Computed values

[r²SCAN ΔSCF] monoclinic zirconium(IV) oxide in #14, lead atom occupying a zirconium lattice site (Pb_Zr), charge -2, atom: Zr with 7 O at 1.96 to 2.28 Å, 4.0 Å from the defect (remark: such values missed their lab check, which had only other elements): ΔE_B(Zr 3d) relative to the perfect crystal = -0.61 eV, initial-state contribution to the Zr 3d core-level shift relative to the perfect crystal = -0.51 eV, final-state relaxation contribution to the Zr 3d BE shift from the perfect-lattice value = -0.10 eV